Calculated properties

| compound | symmetry | system | method | remark | result |
|---|---|---|---|---|---|
| trigonal ordered W₀.₅Mo₀.₅S₀.₅Se₁.₅ | #156 | - | r2SCAN+rVV10 | doubtful: it includes the strain energy of another functional's geometry | enthalpy of formation -0.75 eV atom⁻¹ |
| orthorhombic Cu1 Mg1 Zn1 | #74 | under uniaxial strain of +3.6% in the [100] direction, other dimensions fixed | SevenNet-l3i5 (machine-learned potential) | - | strain energy E_s 6.865 meV atom⁻¹; uniaxial stress σ (positive in tension) 3.776 GPa |
| monoclinic ordered Ga₀.₆₂₅Al₀.₃₇₅As₀.₂₅Sb₀.₇₅ | #6 | uniaxial strain ε = +0.8% along [010] | PET-OMat-S+D3(BJ) (machine-learned potential) | - | cell volume per atom 27.5 Å³/atom |
| epsilon-FeSi-type NiSi | - | under uniaxial strain of +2% in the [001] direction, other dimensions fixed | PET-OMat-S (machine-learned potential) | - | strain energy E_s 3.063 meV atom⁻¹; uniaxial stress σ (positive in tension) 4.083 GPa |
| monoclinic Hf1 O4 W1 | #7 | biaxial ε_∥ = -0.75%, (100) plane | DFT (PBE) | - | strain energy E_s 1.693 meV atom⁻¹; average in-plane normal stress (+ tensile, − compressive) -2.565 GPa |
| MoS2 | - | sheet, +0.5% uniaxial strain along a shortest lattice vector | PBE0@PBE | - | ionisation energy 6.47 eV |
| trigonal Bi2 Mg2 Sr1 | #164 | - | DFT (PBE) | - | incompressibility 33 GPa |
| Pb4SSe3 | Pmm2 | - | DFT (LDA) | doubtful | cell volume per atom 26.4 Å³/atom |